| Formula | Functional | Result |
|---|---|---|
| Σ13(510) grain boundary in molybdenum with sulfur occupying interstitial position 1 and oxygen occupying interstitial position 2 | LDA (VASP, on a learned potential's structure, mesh ang: 32) | segregation energy per defect -2.53 eV |
| a Σ13(510) grain boundary in Mo with O in hole 1 and O in hole 2 | DFT-r2SCAN | segregation energy per defect -2.49 eV; grain-boundary free volume 0.653 angstrom |
| Σ5(210) grain boundary in molybdenum with sulfur segregated to interstitial site 1 | DFT-r2SCAN | segregation energy per defect -2.91 eV; specific grain-boundary energy 0.14 J m⁻²; grain-boundary free volume 0.667 angstrom; specific resistance γ_R 1.166 fΩ m² |
| Ru (10-15) grain boundary with S at interstitial site 1 | LDA (Quantum ESPRESSO, on a learned potential's structure, mesh ang: 32) | segregation energy per defect -2.08 eV; specific grain-boundary energy 1.08 J m⁻² |